Formula & Space group & Functional & ΔH_mix relative to Cd2SeTe (R3m) and Cd2SeS (R3m) [meV per atom] \\
\hline
Cd4Se2TeS & Pm, #6 & DFT (PBE) & 10.02 \\